Simulation summary

formula; space group; functional; formation energy [eV per atom]
Sr4Ir4TlCdSi2; I4mm; r2SCAN+SOC; -0.50